Within Boltzmann equation in r²SCAN+U, CuCmO$_{2}$ (space group R$\bar{3}$m, No. 166) (temperature: 300, grain: 50) (remark: without scattering by spins) is found to have a directionally averaged κ$_{L}$ at room temperature (BTE, r2SCAN+U) of 4.76 W m-1 K-1, a lattice thermal conductivity along the least conductive direction at room temperature (BTE, r2SCAN+U) of 4.69 W m-1 K-1, a lattice thermal conductivity anisotropy κ$_{max}$/κ$_{min}$ at room temperature (r2SCAN+U, BTE) of 1.02 and a r2SCAN+U direction-averaged lattice thermal conductivity κ$_{L}$ for 50 nm grains at room temperature of 3.2 W m-1 K-1.